CaNiPdGeSi (P4/nmm), 1 + 1 superlattice by HISS → density of states N(E) averaged over approximately EF ± 0.4 eV 0.369 states/eV per atom
cubic MnVFeSi (#216), 1/1 SL by DFT-LDA (remark: not the ground state) → volume per atom 11 Å³/atom
YLuH2ClI3 (P3m1), 1 + 1 superlattice by rVV10 → compression modulus 30 GPa
tetragonal Zr4FeCo (#97) by r²SCAN → density of states N(E) averaged over approximately EF ± 0.4 eV 0.941 states/eV per atom
hexagonal Ti6HfAl (#187), 1/1 SL by PET-OMAD-S (machine-learned potential) → formation energy from the elements -0.1 eV atom⁻¹
monoclinic Pb2Si5Ge5 (#6), 1/1 SL by PET-OMat-S (machine-learned potential) → VRH shear modulus G 35.21 GPa, Young's modulus E in the Hill approximation 87.20 GPa, maximum phonon frequency at Γ (simulation cell) 455.7 cm⁻¹, ν (Hill average) 0.238, polycrystalline longitudinal elastic wave velocity vl 4.484 km/s, shear sound speed (polycrystalline) 2.629 km/s
orthorhombic Ta2SiGe3 (#38) by BEEF-vdW → density of states N(E) averaged over approximately EF ± 0.4 eV 0.284 states/eV per atom
hexagonal V4AlInC2 (#187), 1/1 SL by BEEF-vdW → volume per atom 13 Å³/atom